According to r²SCAN + SOC, C₇H₁₃CoN₆ in P2₁/m has an energy separation of the spin-split valence bands of 0.00 meV, a coefficient α of the SOC-induced valence-band spin splitting of 0.00 eV Å, a magnitude of the conduction-band spin splitting of 0.00 meV and a spin-splitting coefficient α for conduction electrons of 0.00 eV Å.

According to HSE, HoSmK₂Te₄ in P2/m (remark: 4f levels left out) has a calculated E_gap of 1.87 eV.

At the r²SCAN level, AlTc₂ in I4/mmm shows a density of states at the Fermi level of 0.57 per eV per atom.

According to r²SCAN, SnCu₄Mn in F4̄3m has an average atomic basin volume of manganese from Bader analysis of 12.5 Å³, an average atomic basin volume of copper from Bader analysis of 12.7 Å³ and an average atomic basin volume of tin from Bader analysis of 19.6 Å³.

According to r²SCAN, Zr4Ru in I4/m has a shear elastic modulus of 48.5 GPa, a Young's modulus E of 127 GPa, a Poisson's ratio ν of 0.31, a D_calc of 7.47 g/cm³, a bulk modulus of 113 GPa and a universal anisotropy index A^U of 0.35.

According to r²SCAN, RaInIO6 in P312 has an average atomic basin volume of radium from Bader analysis of 30.5 Å³, an average atomic basin volume of indium from Bader analysis of 12.2 Å³, an average atomic basin volume of iodine from Bader analysis of 8.6 Å³ and an average atomic basin volume of oxygen from Bader analysis of 16.4 Å³.

At the r²SCAN level, V₂GaMn₂Se₈ in Imm2 shows a plasma energy of 0.62 eV, a root-mean-square Fermi velocity of 1.21 ×10⁵ m/s, a figure of merit ρ0λ of 173 ×10⁻¹⁶ Ω m², a minimum plasma frequency of 0.48 eV, a maximum plasma frequency of 0.81 eV and a product of resistivity and electron mean free path along the most favourable axis of 107 ×10⁻¹⁶ Ω m².

According to r²SCAN+rVV10, CdLiTeI in R3m has a Cd 4d orbital occupancy per atom of 10, a mean energy of the filled cadmium 4d states measured from the valence band edge of -8.13 eV, a Te 5s orbital occupancy per atom of 1.9, a mean energy of the filled tellurium 5s states measured from the valence band edge of -10.37 eV, a Te 5p orbital occupancy per atom of 5.1 and a mean energy of the filled tellurium 5p states measured from the valence band edge of -1.54 eV.

At the r²SCAN level, ScPd8Sb2 in Immm shows a L* (CIELAB colour) of 78, an a* value of 1, a CIE 1976 b* coordinate of 1 and a CIE 1976 a,b chroma of 2.

According to r²SCAN, tritin tetraoxide (Sn₃O₄) in P4₂/mbc has a cell volume per atom of 16.7 Å³ per atom.

At the r²SCAN level, Zr2Ru5GeSi2 in P4/mbm shows a minimum Ru–Si interatomic distance of 2.34 Å, a minimum Ru–Ge interatomic distance of 2.62 Å and a minimum Zr–Si interatomic distance of 2.74 Å.

According to r²SCAN+rVV10, AgPdSb₆ in C2/m has a ρλ figure of merit along the worst transport axis of 27.0 ×10⁻¹⁶ Ω m².

According to r²SCAN, Rh₄Ge₃P in Pm has an average atomic basin volume of rhodium from Bader analysis of 15.9 Å³, an average atomic basin volume of germanium from Bader analysis of 13.6 Å³ and an average atomic basin volume of phosphorus from Bader analysis of 13.9 Å³.

At the r²SCAN level, Zr₃HfSc₄ in Pmn2₁ shows a scandium 3d density of states at the Fermi energy per eV per scandium atom of 1.04, a hafnium 5d density of states at the Fermi energy per eV per hafnium atom of 1.06 and a zirconium 4d density of states at the Fermi energy per eV per zirconium atom of 1.08.

At the r²SCAN level, Cu₄MnDyP₃ in Pnma shows a formation energy from the elements of -0.61 eV/atom.

At the r²SCAN level, Al₃Hf₅ in P6₃/mcm shows a minimum Hf–Al interatomic distance of 2.80 Å and a NN Hf–Hf separation of 2.84 Å.